Simulation summary

compound & space group & case & method & result \\
\hline
SbAs3N4 & - & atomically thin sheet & DFT (PBE) & mean nearest-neighbour distance 1.929 Å; thickness between the outermost atoms 2.307 Å; lattice parameter along the a axis 6.087 Å; lattice parameter b 8.351 Å; avg. distance from As to its 3 NNs 1.923 Å; avg. distance from Sb to its 3 NNs 2.098 Å \\
TiTe2 & Fd-3m & (001) face, 10.8 Å film & DFT (PBEsol) & mean nearest-neighbour distance 2.679 Å; slab thickness between the outermost nuclei 8.493 Å; minimum distance between any two atoms 2.616 Å \\
V2WTi & Fm-3m & (110) face, 8.7 Å film & DFT (PBEsol) & mean nearest-neighbour distance 2.545 Å; slab thickness between the outermost nuclei 6.587 Å; minimum distance between any two atoms 2.494 Å \\
Ir2P & - & film with its surfaces parallel to the (111) planes, about 10 Å thick, with Co for the outermost Ir & DFT (PBE) & mean nearest-neighbour distance 2.369 Å; thickness between the outermost atoms 7.375 Å; nearest-neighbour distance from a substitution site to the rest of the slab 2.337 Å \\
ThGe2 & Cmcm & (001) surface, 9.9 Å film & r2SCAN meta-GGA & mean nearest-neighbour distance 2.738 Å; slab thickness between the outermost nuclei 8.101 Å; minimum distance between any two atoms 2.488 Å \\
MgZn2S2Se & P3m1 & (11-20) surface, 7.8 Å film & DFT (PBEsol) & mean nearest-neighbour distance 2.315 Å; slab thickness between the outermost nuclei 6.445 Å; minimum distance between any two atoms 2.245 Å \\
RuNiSi2 & P2_1 & (100) face, 4.6 Å film & r2SCAN meta-GGA & mean nearest-neighbour distance 2.306 Å; slab thickness between the outermost nuclei 3.341 Å; minimum distance between any two atoms 2.305 Å \\
ReRu & R-3m & (10-10) face, 4.7 Å film & DFT (PBEsol) & mean nearest-neighbour distance 2.443 Å; slab thickness between the outermost nuclei 3.127 Å; minimum distance between any two atoms 2.371 Å \\
MgTe & Fm-3m & (001) face, 17.9 Å film & r2SCAN meta-GGA & mean nearest-neighbour distance 2.902 Å; slab thickness between the outermost nuclei 15.15 Å; minimum distance between any two atoms 2.819 Å \\
CuPt-ordered InGaP2 & - & (11-20) face, 8.0 Å film & r2SCAN meta-GGA & mean nearest-neighbour distance 2.385 Å; slab thickness between the outermost nuclei 6.760 Å; minimum distance between any two atoms 2.321 Å \\
SnPtSSe3 & C2/m & sheet, 2 layers & rev-vdW-DF2 & mean nearest-neighbour distance 2.513 Å; thickness between the outermost atoms 8.910 Å; average interlayer spacing 5.778 Å \\
TaWS4 & Cm & atomically thin sheet, 1 layer & PBE+D3(BJ) & mean nearest-neighbour distance 2.433 Å; thickness between the outermost atoms 3.181 Å; lattice parameter along the a axis 3.234 Å; lattice parameter b 11.23 Å \\
Ag2CuSb & Pmn21 & (010) surface, 10.3 Å film & DFT (PBEsol) & mean nearest-neighbour distance 2.738 Å; slab thickness between the outermost nuclei 8.725 Å; minimum distance between any two atoms 2.656 Å \\
HfSnO4 & - & film with its surfaces parallel to the (010) planes, about 10 Å thick ({110} on the underlying tetragonal axes), with Se for the outermost O & DFT (PBEsol) & mean nearest-neighbour distance 2.106 Å; thickness between the outermost atoms 11.04 Å; nearest-neighbour distance from a substitution site to the rest of the slab 2.552 Å \\
Fe3Sn & P6_3/mmc & (0001) face, 8.5 Å film & DFT (PBEsol) & mean nearest-neighbour distance 2.498 Å; slab thickness between the outermost nuclei 6.966 Å; minimum distance between any two atoms 2.436 Å \\
In6Ga2Se6TeS & - & atomically thin sheet & r2SCAN meta-GGA & mean nearest-neighbour distance 2.568 Å; thickness between the outermost atoms 5.398 Å; lattice parameter along the a axis 7.952 Å; lattice parameter b 13.83 Å; avg. distance from S to its 3 NNs 2.458 Å; avg. distance from Te to its 3 NNs 2.733 Å \\